MgHg2Te3 (P3m1) was studied in r2SCAN+rVV10, where its net magnetic moment μ equals 0.0 μB per atom.
Within r2SCAN+rVV10, KCuTe2 (P2_1/c) is found to have a net magnetic moment μ of 0.0 μB per atom.
Ga2S3 (R-3c) was studied in r2SCAN+rVV10, where its net magnetic moment μ equals 0.0 μB per atom.
CaIn2Se4 (Cccm) was studied in r2SCAN+rVV10, where its net magnetic moment μ equals 0.0 μB per atom.
Within r2SCAN, Nb8Ga (Fmmm) is found to have a net magnetic moment μ of 0.0 μB per atom.
Er3Pd2CuIn3 (P-62m) was studied in r2SCAN (remark: 4f moments left out), where its net magnetic moment μ equals 0.0 μB per atom.
EuNb8O14 (Pbam) was studied in r2SCAN (remark: the magnetic order is undecided), where its net magnetic moment μ equals 0.3 μB per atom.
Ca5Ni17Ge8 (Amm2) was studied in r2SCAN, where its net magnetic moment μ equals 0.0 μB per atom.